Task: estimate the r²SCAN result for Sr2PdO4 (space group Pbam).
Answer: average LO phonon energy 51 meV

Task: estimate the r²SCAN+rVV10 and r²SCAN result for InVTe2O8 (space group P21/c).
Answer: average LO phonon energy 51 meV

Q: What does r²SCAN give for beta-beryllia?
A: The average LO phonon energy is 135 meV.

Q: What does r²SCAN give for InZr2(PO4)3 (space group R-3c)?
A: The average LO phonon energy is 45 meV.

Q: What does r²SCAN give for alpha-HoSF?
A: The average LO phonon energy is 43 meV.

Q: What does r²SCAN+rVV10 and r²SCAN give for Rb2PtAs2 (space group Cmcm)?
A: The average LO phonon energy is 13 meV.

Task: estimate the r²SCAN+rVV10 and r²SCAN result for CaCd2Sb2 (space group P-3m1).
Answer: average LO phonon energy 22 meV

Task: estimate the r²SCAN+rVV10 and r²SCAN result for SrTeS3 (space group Pna21).
Answer: average LO phonon energy 28 meV

Q: What does r²SCAN+rVV10 and r²SCAN give for bismuth diselenide (BiSe2) (space group C2/m)?
A: The average LO phonon energy is 17 meV.

Task: estimate the r²SCAN+rVV10 and r²SCAN result for MgSb (space group Pbca).
Answer: average LO phonon energy 22 meV

Task: estimate the r²SCAN result for GePN3 (space group P21).
Answer: average LO phonon energy 93 meV

Q: What does r²SCAN give for PrCuSe2 (space group P21/c)?
A: The average LO phonon energy is 22 meV.

Task: estimate the r²SCAN result for barium zinc oxysulfide (BaZnOS) (space group Cmcm).
Answer: average LO phonon energy 39 meV

Q: What does r²SCAN give for YOS (space group Cmce)?
A: The average LO phonon energy is 48 meV.

Q: What does r²SCAN give for Sc2In4O9 (space group P-3c1)?
A: The average LO phonon energy is 74 meV.

Task: estimate the r²SCAN result for Sr3C3Te (space group P-6m2).
Answer: average LO phonon energy 29 meV